[HISS] Tl2HgSiTe4 (space group I-42m): average electron effective mass = 0.17 mₑ
[rev-vdW-DF2] ZrNbSnS₆ (space group No. 156), arsenic-for-sulfur substitution (site 5 of 6), on 1 of 24 sublattice sites: density of electronic states g(E) within roughly 0.4 eV on either side of the Fermi level = 0.337 states/eV per atom
[DFT (r2SCAN)] TaNbO₅ (space group No. 10), chlorine-for-oxygen substitution (site 4 of 6), on 1 of 20 sublattice sites: net spin magnetization integrated over the cell = 1 μB, largest local magnetic moment (spin contribution) = 0.255 μB
[DFT (PBEsol)] GdCo2B2, (101) film, about 10 Å thick: unit-cell parameter a = 3.518 Å, b = 10.05 Å, mean distance to the closest neighbouring atom = 2.120 Å, thickness d from the bottommost to the topmost atom = 8.596 Å